DFT results

## AlH on Cu(111)
RPBE//rev-vdW-DF2 results
remark: the same calculation in rev-vdW-DF2 missed its lab check
formation energy (against Al(s) and H2(g)): 0.01 eV

## fluorine substituting for oxygen in amorphous In2O3, mean over 4 sites with 2 In around the defect's anion, Fermi level at the conduction band minimum, against ½F2 and ½O2
HSE06 results
remark: a learned potential made the glass; not checked against measurements; the sites that gave a value needn't be typical; some sites trap no further electrons; some of its traps are shallow in r2SCAN, and may ionise in a larger cell
formation energy (charge -1): 1.02 eV

## cyclo-CH(O)CHCHCHCH adsorbed on Ru(10-15)
RPBE//rev-vdW-DF2 results
remark: the same calculation in rev-vdW-DF2 missed its lab check
formation energy (against H2O(g), CH4(g) and H2(g)): 6.08 eV

## (O2)_i in amorphous In–Ga–Zn–O (In:Ga:Zn = 3:2:1), at a site beside a void where it rests at charge 0 as a triplet O2 molecule, with O bonded to no metal, and O bonded to no metal, Fermi level at the conduction band minimum, against O2 gas
r²SCAN results
remark: a learned potential made the glass; not checked against measurements, and a related check on crystals missed; without dispersion; one site in one model; includes a lasting rearrangement of the glass
formation energy (charge -2): 0.17 eV

## (O2)_i in amorphous In–Ga–Zn–O (In:Ga:Zn = 10:1:1), at a site beside a void where it rests at charge 0 as a triplet O2 molecule, with O bonded to Zn at 2.49 Å, and O bonded to no metal, Fermi level at the conduction band minimum, against O2 gas
HSE06 (relaxed in HSE06) results
remark: a learned potential made the glass; not checked against measurements, and a related check on crystals missed; without dispersion; one site in one model; includes a lasting rearrangement of the glass
formation energy (charge -1): 0.80 eV
formation energy (charge -2): -0.10 eV

## CHCCHCHC on Co(0001)
optB88-vdW//rev-vdW-DF2 results
remark: the same calculation in rev-vdW-DF2 missed its lab check
formation energy (against CH4(g) and H2(g)): 5.34 eV

## Ni(CO)3 adsorbed on Ni/Si-terminated NiSi(111) precovered with 5.2 Si per nm², 1.16 nm² cell
optB88-vdW//rev-vdW-DF2 results
remark: the same calculation in rev-vdW-DF2 missed its lab check on clean surfaces
formation energy (against Ni(s), CH4(g), H2O(g) and H2(g)): 4.63 eV

## model 2 of the a-SiO2/a-InGaZnO4 interface with a nearby oxygen vacancy, 6.4 Å into the amorphous InGaZnO4 from interface 2, at a site bonded to 2 Ga + 1 In + 1 Zn, Fermi level at the VBM of amorphous InGaZnO4, against O2 molecules
HSE06 results
remark: one site in one model; includes a wider rearrangement of the stack; not converged with the cell's size; a lower structure may be missing; not checked against measurements
formation energy (charge +2): -2.30 eV

## CH3NCH* on mixed Ru/Si-terminated RuSi(110) (CsCl structure)
RPBE//rev-vdW-DF2 results
remark: the same calculation in rev-vdW-DF2 missed its lab check
formation energy (against CH4(g), NH3(g) and H2(g)): 3.17 eV

## interstitial H near the Al2O3/Al0.25Ga0.75N(0001) interface, 5.0 Å into the Al0.25Ga0.75N from interface 2, the N face, (000-1), of Al0.25Ga0.75N against Al2O3, bonded to 1 Ga + 1 N at charge +1, bonded to 1 Al + 2 Ga at charge -1, Fermi level at the VBM of Al0.25Ga0.75N, against H2 molecules
HISS results
remark: one site in one model; not checked against measurements
formation energy (charge +1): -1.21 eV
formation energy (charge 0): 3.10 eV
formation energy (charge -1): 5.55 eV

## adsorbed W(CO)4 on Si-terminated tetragonal WSi2(112)
r²SCAN+rVV10//rev-vdW-DF2 results
remark: the same calculation in rev-vdW-DF2 missed its lab check
formation energy (against W(s), CH4(g), H2O(g) and H2(g)): 7.08 eV

## Al/Rh-terminated RhAl(110) with adsorbed COH
optB88-vdW//rev-vdW-DF2 results
remark: the same calculation in rev-vdW-DF2 missed its lab check
formation energy (against CH4(g), H2O(g) and H2(g)): 1.94 eV

## an interstitial O2 molecule in amorphous In-Zn oxide (In:Zn = 1:1), at a site beside a void where it rests at charge 0 as a triplet O2 molecule, with O bonded to In at 2.60 Å, and O bonded to Zn at 2.29 Å, Zn at 2.40 Å, Fermi level at the conduction band minimum, against O2 gas
HISS results
remark: a learned potential made the glass; not checked against measurements, and a related check on crystals missed; without dispersion; one site in one model; includes a lasting rearrangement of the glass
formation energy (charge -1): 0.44 eV

## iPr-amd adsorbed on Al-terminated θ-CuAl2(001), iPr-amd: N,N'-diisopropylacetamidinate
rev-vdW-DF2 results
remark: this method missed its lab check
formation energy (against CH4(g), NH3(g) and H2(g)): 4.77 eV

## molecular H2 interstitial defect in a-InGaZnO4, mean over sites beside voids, Fermi level at the conduction band minimum, against H2 gas
r²SCAN results
remark: a learned potential made the glass; not checked against measurements
formation energy (charge 0, where H2 stays whole): 0.09 eV

## amorphous indium zinc oxide (1:2 In:Zn) with one O replaced by N, at an O site originally bonded to Zn at 2.00 Å, In at 2.08 Å, Zn at 2.09 Å, In at 2.09 Å, Fermi level at the conduction band minimum, against ½N2 and ½O2
HISS results
remark: a learned potential made the glass; not checked against measurements, and a related check on crystals missed; a single hole may be bound too weakly; one site in one model; may include the glass's own relaxation; includes a lasting rearrangement of the glass
formation energy (charge 0): 4.73 eV